Simulation summary

Q: What does PBEsol ΔSCF on r2SCAN+rVV10 geometries give for a Mo atom (bonded to 4 N, and to 2 O of the surface) of intact adsorbed Mo(NMe2)4 on amorphous HfO2 with 6.7 OH per nm² (coverage 0.84 per nm²) (remark: its lab check passed, but had no case like this; one small patch, and a learned potential made the glass; a lower magnetic state wasn't used; its calibration, in a metal, may not carry over; at best metastable, as a reacted form is lower; less sure for a transition metal in a compound)?
A: The Mo 3d5/2 core-level binding energy (CLBE, from the surface's pre-adsorption vacuum level, aligned to one measured peak) is 233.20 eV.

Q: What does optB88-vdW//rev-vdW-DF2 give for the reaction CCHCHCCHC* → CHCHCCHC* + C* on Mo/Si-terminated tetragonal MoSi2(110) (remark: the same calculation in rev-vdW-DF2 missed its lab check; the barrier may be too low, as DFT didn't follow the whole path)?
A: The forward activation barrier from the adsorbed reactant is 1.52 eV.

Task: estimate the optB88-vdW//rev-vdW-DF2 result for the reaction SiH3I* → SiH3* + I* on Si-terminated HfSi(210) (axes b < c < a) (remark: the same calculation in rev-vdW-DF2 missed its lab check; it probably has a faster way to split; no saddle was found on the path).
Answer: barrier along the proposed path, relative to the adsorbed reactant 0.00 eV and peak energy of the proposed reaction pathway with respect to the gaseous reactant -1.87 eV

Q: What does rev-vdW-DF2 give for Si3H8* → SiH3SiH2SiH2* + H* on the Si-terminated NbSi2(10-12) surface with 7.8 CH3O/nm² preadsorbed (1.53 nm² cell) (remark: this method missed its lab check on clean surfaces' barriers; the barrier may be too high, as the path starts above the reactants' lowest state; the surface itself rearranges; the layer rearranges into a higher form than its reference, and a lower one may exist)?
A: The saddle-point energy with respect to the gaseous reactant is 1.52 eV.